Task: estimate the DFT-r2SCAN result for the Cd2OSe(110) surface (space group I-42d) (3.9 Å film).
Answer: surface energy γ 0.41 J/m^2

Q: What does DFT (LDA) give for a neutral I vacancy (next to 3 Sr) in a sheet of Sr2CaI6 (45-atom cell) (remark: doubtful)?
A: The electron work function is 3.33 eV.

Task: estimate the HSEsol result for the BaMn2Bi2(101) surface (space group I4/mmm) (8.6 Å film) (remark: not the ground state).
Answer: calculated band gap E_g 0.00 eV

Q: What does SevenNet-0 (machine-learned potential) give for WMoRuPt (space group Pmmm)?
A: The cell volume per atom is 15.3 A^3/atom.